DFT results

LiLa2LuSi2O8F2 (P2_1) was studied in PBE0, where its volume equals 12.8 Å³/atom.
Within HSEsol, CsNaTe (P4/nmm) is found to have a volume of 39.1 Å³/atom.
Within r²SCAN, LiTeOF5 (P1) is found to have a volume of 12.9 Å³/atom.
Within r²SCAN+rVV10, TaTeSe (P-3m1) is found to have a volume of 25.0 Å³/atom.